crystal  symmetry  case  functional  remark  result
extra tungsten atom in porous organosilicate glass (SiCOH) with a 2:3 methyl-to-Si ratio  -  charge +1 e, most stable site in each amorphous cell, cell-averaged  r2SCAN  the glass is a bond-switching model  Bader charge of W 1.70 e; net spin moment 1.7 μB
bare W(110) surface  -  surface W atom (bonded to 10 W, and to Si of the adsorbate; level with the adsorbate-free surface's top heavy atom) beside the adsorbed product of the step SiCl4 → SiCl3* + Cl*, adsorbed at an areal density of 0.88/nm²  r²SCAN on r²SCAN+rVV10 geometries  the product may have lower forms  Bader charge of W (ground state) -0.01 e; Bader charge of W (with the core hole, counting its charge) -0.67 e
bare Rh(111) surface  -  W atom (in F4W; bonded to 4 F, and to Rh of the surface) of the adsorbed product of the step WF5* → WF4* + F* (earlier: WF6 dissociates at its bond to F), adsorbed at an areal density of 1.01/nm²  r²SCAN on r²SCAN+rVV10 geometries  the product may have lower forms  Bader charge of W (ground state) 2.59 e; Bader charge of W (with the core hole, counting its charge) 2.21 e; adsorbate's gain of Bader electrons with the core hole (which overstates the charge transfer) 1.21
(110) surface of molybdenum with a 2×1 superstructure of oxygen in threefold hollows at half-monolayer coverage  -  W atom (in Cl4W; bonded to 4 Cl, and to 2 O of the surface) of reacted WCl5 (split into Cl4W (on Mo and O) and Cl (on Mo)), adsorbed at an areal density of 0.89/nm²  r²SCAN on r²SCAN+rVV10 geometries  other products may be lower  Bader charge of W (ground state) 2.06 e; local spin moment of W (ground state) 0.87 μB
Al  #225  W diffusion by exchange with a vacancy, substituting for Al, as a complex with a vacant Al site  r2SCAN  -  Bader charge of W (at the transition state) -2.50 e; magnetic moment of W (at the transition state) 0 μB; relaxation volume (at the transition state) -6.1 Å³; shortest W-Al distance (at the transition state) 2.58 Å
monoclinic HfO$_2$(010) film with W(110) top and bottom electrodes and 5.6 × 10¹⁴ cm⁻² of extra oxygen  -  W atom (bonded to 1 O at 1.99 Å and 10 W at 2.64 to 3.28 Å; 2.3 Å from the defect's centre; in the electrode's outer plane) at an O vacancy (1.8 Å into the monoclinic HfO2(010) from the electrode's outer plane) in a stack  r2SCAN  one small model of the interface  Bader charge of W (ground state) 0.42 e
bare Co(0001)  -  W atom (in Cl4W; bonded to 4 Cl, and to 4 Co of the surface) of the adsorbed product of the step WCl5 → WCl4* + Cl*, coverage 1.19 per nm²  r²SCAN on r²SCAN+rVV10 geometries  the program warned about the relaxation's electronic state; the product may have lower forms; may include a change of magnetic state  Bader charge of W (with the core hole, counting its charge) 1.04 e; local spin moment of W (with the core hole) 1.21 μB; adsorbate's gain of Bader electrons with the core hole (which overstates the charge transfer) 1.28
excess W atom in non-crystalline Ni$_{55}$W$_{45}$  -  inserted into the largest voids, then relaxed, average over sites  r2SCAN  a learned potential made the glass  Bader charge of W (at rest) 0.30 e; Bader volume of W (at rest) 15.1 Å³; magnetic moment of W (at rest) 0 μB; distance from W to its nearest atom (at rest) 2.50 Å
excess W atom in non-crystalline Si$_3$N$_4$  -  charge q = +1, average of all cells  r2SCAN  a learned potential made the glass; a saddle is unconfirmed  Bader charge of W (at the transition state of migration) 1.15 e; net spin moment (at the transition state of migration) 1.5 μB; distance from W to its nearest atom (at the transition state of migration) 1.95 Å; strain energy of the glass (at the transition state of migration) 6.33 eV
2H-WSe$_2$  -  substitutional Ta impurity at the W site complexed with a substitutional N impurity at the Se site, 2H, expt. lattice, 0 charge state  r2SCAN  -  Bader charge of W (mean over 2 atoms 2.4 Å from the defect's centre) 1.31 e; Bader charge of Se (one atom 2.5 Å from the defect's centre) -0.58 e; Bader charge of Se (mean over 2 atoms 2.8 Å from the defect's centre) -0.62 e; Bader charge of Se (mean over 2 atoms 3.3 Å from the defect's centre) -0.63 e; Bader charge of W (mean over 2 atoms 3.5 Å from the defect's centre) 1.09 e; Bader charge of Se (mean over 2 atoms 3.5 Å from the defect's centre) -0.56 e
AlN(10-10), with one OH on each top Al and one H on each top N  -  W atom (bonded to 6 F, and to O of the surface) of intact adsorbed WF6, coverage 1.08 per nm²  r²SCAN on r²SCAN+rVV10 geometries  the surface is metastable, as it has a lower form; partly dissociated, with a bond stretched by over 18%; at best metastable, as a reacted form is lower; a bond of the surface opens  Bader charge of W (ground state) 3.30 e